Calculated properties

[RPBE at r2SCAN's lattice] BN (F-43m), C on B's site next to S on N's site, charge +1, C3v symmetry: average C–N bond length over 3 bonds to the defect C = 1.465 Å